Calculated properties

Q: What does DFT (PBE) give for scandium nickel aluminum silicide (Sc2Ni3Al4Si6) in No. 139?
A: The volume is 15.2 Å³/atom.

Task: estimate the r2SCAN+rVV10 result for Hg3As2O6 in No. 162.
Answer: volume 19.1 Å³/atom